First-principles data

formula, theory, excess volume [Å], specific resistance [fΩ m²]
Σ13(134) Cu grain boundary with O at interstitial site 1, r2SCAN meta-GGA, 0.486, 0.547
Σ5(310) Cu GB with C_i at site 2, r2SCAN meta-GGA, 0.431, 0.616